With LDA, we obtain for cubic Mn3Ga in Fm-3m (under an applied pressure of 3 GPa) a net spin moment of 0.0 μ_B/atom. Experimentally, Mn3Ga (cubic D0_3, Fm-3m) has a saturation moment per atom of 0.133 μB (film, 300 K, on V-buffered MgO, possible atomic disorder). Calculations on MnPdNi4 in F-43m (↑↑↓↓ spin order) with LDA yield a net spin moment of 0.0 μ_B/atom. Calculations on Ni6Cu2Zn in Fmmm with GGA-PBEsol yield a net spin moment of 0.2 μ_B/atom. Calculations on Ta2CrGe3C6 in P3m1 with HSE yield a net spin moment of 0.2 μ_B/atom. Calculations on Sr2IrO4 (distrontium iridium tetroxide) in P4/mmm (under biaxial strain of -3% in the (100) plane) with r²SCAN yield a net spin moment of 0.0 μ_B/atom. Measurements on unstrained Sr2IrO4 (I41/acd) find a saturation moment per atom of 0.0071 μB (polycrystal, 5 K, weak ferromagnet, moment at 70 kOe, vibrating sample magnetometer). Calculations on Mn2FeMoO6 in R3 with r²SCAN (remark: doubtful: the run may have ended in a false, metastable or unconverged electronic or spin state) yield a net spin moment of 1.0 μ_B/atom. Calculations on Gd3Si2 in P4/mbm with GGA-PBEsol yield a net spin moment of 4.4 μ_B/atom. With GGA-PBEsol, we obtain for UNiP2 in P4/nmm (under biaxial strain of +1% in the (001) plane) a net spin moment of 0.3 μ_B/atom. Calculations on alpha-oxygen (O) (under biaxial strain of -4.5% in the (100) plane) with HSE06+D3(BJ) yield a net spin moment of 1.0 μ_B/atom. With HSE06+D3(BJ), we obtain for C4MnNTe5 in C2/c a net spin moment of 0.2 μ_B/atom. Calculations on TiVPb2S8 in P-3m1 with r2SCAN+D3(BJ) yield a net spin moment of 0.1 μ_B/atom. With HISS, we obtain for CaRuPb2O6 in R-3 (R-3 ordered phase, 50% dissimilar pairs) a net spin moment of 0.2 μ_B/atom. Calculations on Ti2Co4CuAg in P4/mmm (under an applied pressure of 10 GPa) with GGA-PBEsol yield a net spin moment of 0.2 μ_B/atom. With GGA-PBEsol, we obtain for FeNi9Cu2 in P4/mmm (uniaxial [001] strain of +1.2%) a net spin moment of 0.6 μ_B/atom. With rSCAN, we obtain for Fe4Co3NiB4 in Amm2 a net spin moment of 1.1 μ_B/atom. With r²SCAN, we obtain for Cr4Al11 in P-1 (uniaxial [100] strain of +3.6%) a net spin moment of 0.3 μ_B/atom. Calculations on Na2InNiF8 in P2/m (same cell size and shape as Ag2InNiF8) with r2SCAN+rVV10 yield a net spin moment of 0.1 μ_B/atom. With rev-vdW-DF2, we obtain for CrSCl (chromium sulfide chloride) in Pmmn (under biaxial strain of -1% in the (001) plane) a net spin moment of 1.0 μ_B/atom. With HSE, we obtain for LiLa2RuO6 in P21/c (under biaxial strain of -1.2% in the (001) plane) a net spin moment of 0.3 μ_B/atom. With r²SCAN, we obtain for CrIr3 in P63/mmc (uniaxial [0001] strain of +0.75%) a net spin moment of 0.2 μ_B/atom. Calculations on CrBr2 (chromium(II) bromide) in C2/m with rVV10 yield a net spin moment of 0.0 μ_B/atom. With GGA-PBEsol, we obtain for NpCu4Al8 in I4/mmm (ε_biax = +4.5% in the (001) plane, all other strains zero) (remark: doubtful) a net spin moment of 0.3 μ_B/atom. Calculations on Mn2Te in Cmcm with HSE (remark: not the ground state) yield a net spin moment of 2.4 μ_B/atom. Calculations on Rh5Fe in P4/mmm (under an applied pressure of 5 GPa) with optB88-vdW (remark: not the ground state) yield a net spin moment of 0.4 μ_B/atom.